DFT results

| Formula | System | Functional | Remark | Length of the O-O bond [angstrom] | Highest local vibrational mode frequency of the defect (harmonic, frozen host) [cm^-1] | avg. Bader charge per atom of that O [e] |
|---|---|---|---|---|---|---|
| interstitial O in a-InGaZnO4 cooled at a rate of 270 K ps⁻¹ | charge 0, as a peroxide ion, with O bonded to Zn at 2.00 Å, In at 2.09 Å, and O bonded to In at 2.12 Å, Zn at 2.27 Å, Zn at 2.32 Å | r²SCAN | a learned potential made the glass; the holes would rather be in the valence band | 1.474 | 884 | -0.69 |